{"formula": "tetragonal Bi2La2Cs2S", "sg": "No. 139", "xc": "PET-MAD-S 1.6 (machine-learned potential)", "lowest optical phonon at the zone centre (negative if imaginary) [cm⁻¹]": 22.75}
{"formula": "tetragonal ZnPdSrAs2", "sg": "No. 119", "xc": "PET-MAD-S 1.6 (machine-learned potential)", "lowest optical phonon at the zone centre (negative if imaginary) [cm⁻¹]": 34.58}
{"formula": "triclinic C7H8O2Te", "sg": "No. 2", "case": "external pressure of 4 GPa", "xc": "MACE-MPA-0+D3(BJ) (machine-learned potential)", "lowest optical phonon at the zone centre (negative if imaginary) [cm⁻¹]": 40.21}
{"formula": "Fe3CuPtNi7", "sg": "Pmmm", "xc": "PBEsol", "lowest optical phonon at the zone centre (negative if imaginary) [cm⁻¹]": 89.47}
{"formula": "C15H7Cl2N4O2", "sg": "P21/c", "case": "at 2 GPa", "xc": "r²SCAN+D3(BJ)", "lowest optical phonon at the zone centre (negative if imaginary) [cm⁻¹]": 28.92}
{"formula": "tetragonal NiCo2Ru2", "sg": "No. 107", "xc": "PET-OMat-S (machine-learned potential)", "lowest optical phonon at the zone centre (negative if imaginary) [cm⁻¹]": 111.8}
{"formula": "tetragonal AlMg2NaSe4", "sg": "No. 121", "xc": "r2SCAN", "lowest optical phonon at the zone centre (negative if imaginary) [cm⁻¹]": 71.31}
{"formula": "tetragonal Al2Ag2Sr", "sg": "No. 129", "xc": "HSE06", "lowest optical phonon at the zone centre (negative if imaginary) [cm⁻¹]": 57.61}
{"formula": "Mn2AlGa", "sg": "P4/mmm", "xc": "SevenNet-0 (machine-learned potential)", "lowest optical phonon at the zone centre (negative if imaginary) [cm⁻¹]": 99.23}
{"formula": "cubic Ni2FeGe", "sg": "No. 225", "xc": "SevenNet-0 (machine-learned potential)", "lowest optical phonon at the zone centre (negative if imaginary) [cm⁻¹]": 113.1}
{"formula": "HfTiZr4Si4", "sg": "P4/m", "xc": "PBEsol", "lowest optical phonon at the zone centre (negative if imaginary) [cm⁻¹]": 110.5}
{"formula": "monoclinic W8Ta2Ti", "sg": "No. 12", "xc": "PBEsol", "lowest optical phonon at the zone centre (negative if imaginary) [cm⁻¹]": 106.5}
{"formula": "trigonal Au2Cd2AsSb", "sg": "No. 156", "xc": "MACE-MPA-0 (machine-learned potential)", "lowest optical phonon at the zone centre (negative if imaginary) [cm⁻¹]": 39.08}
{"formula": "CsInCdCl6", "sg": "P312", "xc": "PBEsol", "lowest optical phonon at the zone centre (negative if imaginary) [cm⁻¹]": 45.03, "mean electronic relative permittivity": 2.792, "long-wavelength refractive index (mean over directions)": 1.671, "birefringence (extraordinary less ordinary index)": -0.105}
{"formula": "rhombohedral RhRbS2", "sg": "No. 160", "xc": "BEEF-vdW", "lowest optical phonon at the zone centre (negative if imaginary) [cm⁻¹]": 76.39}
{"formula": "UPt2Al3", "sg": "P6/mmm", "xc": "PBEsol", "remark": "not the ground state", "lowest optical phonon at the zone centre (negative if imaginary) [cm⁻¹]": 80.28}